Simulation summary

| formula | symmetry | case | method | EA [eV] |
|---|---|---|---|---|
| Rb2NiCl5 | I4mm | (100) slab, 14.1 Å film | r2SCAN | 6.02 |
| Cd2Hg2STe3 | R3m | (11-20) surface, 11.2 Å film | HSE06 | 4.32 |